Computed values

crystal; symmetry; theory; remark; highest zone-center phonon [cm-1]
Pb1 S1 Se1 Sn1; No. 160; r2SCAN; without LO-TO splitting; 189
L12 VIr3; -; PBEsol; without LO-TO splitting; 185